Calculated properties

| Crystal | Symmetry | Case | Method | Remark | Highest Γ-point phonon frequency [cm⁻¹] |
|---|---|---|---|---|---|
| YPt3P | P4mm | -2% biaxial strain in the (001) plane | HSEsol | without LO-TO splitting | 473 |